Simulation summary

DFT (r2SCAN) predicts that monoclinic K2Na2CeO4 (C2/m) has an average electron effective mass of 35.00 m₀. r²SCAN shifted to the HSE06 gap predicts that monoclinic V2MoO8 (C2/m) has a calculated onset–gap separation (E_onset − E_gap) of 1.04 eV, a photon energy at which the direct absorption coefficient reaches 10 μm⁻¹ of 2.66 eV, a direct contribution to the absorption coefficient at 589 nm of 4.7 per μm and an ideal solar conversion efficiency of a 0.5 micron thick PV cell without phonon-assisted absorption of 8.5 %. DFT (r2SCAN) predicts that monoclinic Ca3Cu2Ge4 (C2/m) has a compression modulus of 64 GPa. DFT (r2SCAN) gives Zn2InGa5 (Immm) a Re(ε) at 633 nm of -46 and an imaginary permittivity ε″ at 633 nm of 35. DFT (r2SCAN) predicts that monoclinic Na3Bi2SbS6 (C2/m) has a 6s orbital population per Bi atom (occupied states) of 2.0, a centre of gravity of the occupied Bi 6s states with respect to the top of the valence band of -10.01 eV, a 6p orbital population per Bi atom (occupied states) of 2.1, a 5s orbital population per Sb atom (occupied states) of 2.0, a centre of gravity of the occupied Sb 5s states with respect to the top of the valence band of -7.74 eV and a 5p orbital population per Sb atom (occupied states) of 2.2. DFT (r2SCAN) predicts that rhombohedral Sc5Ti3N8 (R-3m) has a partial DOS of Sc 3d states at E_F per eV and Sc atom of 0.24, a partial DOS of Ti 3d states at E_F per eV and Ti atom of 0.80 and a partial DOS of N 2p states at E_F per eV and N atom of 0.081. DFT (r2SCAN) gives Y2AgGa (Fm-3m) a V/N of 23.4 Å³ per atom. DFT (r2SCAN) predicts that monoclinic Mg2Pt3Zn2 (C2/m) has a 5d orbital population per Pt atom (occupied states) of 9.4, an occupied Pt 5d band centre relative to E_F of -3.24 eV, a 3d orbital population per Zn atom (occupied states) of 10 and an occupied Zn 3d band centre relative to E_F of -7.14 eV. r²SCAN+rVV10 gives monoclinic La3ScS6 (P21/m) a Bader volume averaged over La sites of 20.8 Å3, a Bader volume averaged over Sc sites of 10.5 Å3 and a Bader volume averaged over S sites of 29.1 Å3. r²SCAN+rVV10 predicts that IrAsTe4 (P2/m) has a N(E_F) with SOC of 0.43 per eV per atom. r²SCAN+rVV10 gives Li2YNpCl8 (P2/m) a d_NN(Li–Cl) of 2.60 angstrom, a d_NN(Y–Cl) of 2.61 angstrom and a d_NN(Np–Cl) of 2.69 angstrom. DFT (r2SCAN) predicts that monoclinic La5Zn2In5 (C2/m) has a 5s orbital population per In atom (occupied states) of 1.2, an occupied In 5s band centre relative to E_F of -5.38 eV, a 5p orbital population per In atom (occupied states) of 2.3 and an occupied In 5p band centre relative to E_F of -1.67 eV.